Within HSE06-D3(BJ)//r2SCAN+rVV10, the reaction [C2H3O2]* + MoO2Cl2 → Cl* + [C2H3O2]MoO2Cl at a full inhibitor layer of acetic acid (bound by AcOH + OH* → C2H3O2* + H2O; 3.4 per nm²) on non-crystalline SiO2 with 4.1 surface OH groups per square nanometer (1.45 nm² cell) (remark: not checked against measurements; a higher saddle may lie on the way; an unconfirmed saddle; one patch of a glass that a learned potential made; the slab has a lower form) is found to have a transition-state energy (relative to the separated reactants) of 0.81 eV and an activation barrier (from the adsorbed state) of 1.61 eV.
The reaction [C5H7O2]* + HfCp2Me2 → Me* + [C5H7O2]Hf(C5H5)2Me (HfCp2Me2 = bis(cyclopentadienyl)dimethylhafnium) at a full inhibitor layer of acetylacetone (enol) (bound by Hacac + NH2* → C5H7O2* + NH3; 3.4 per nm²), less one molecule per cell, on NH2/NH-terminated amorphous Si3N4 (4.3 NH2/nm², 4.3 NH/nm²) (1.16 nm² cell) was studied in rev-vdW-DF2//r2SCAN+rVV10 (remark: not checked against measurements; from a constrained structure, not a true saddle; its edge-sharing tetrahedra may be unusually reactive; one patch of a glass that a learned potential made; the slab has a lower form), where its transition-state energy (relative to the separated reactants) equals 3.64 eV and its activation barrier (from the adsorbed state) equals 4.34 eV.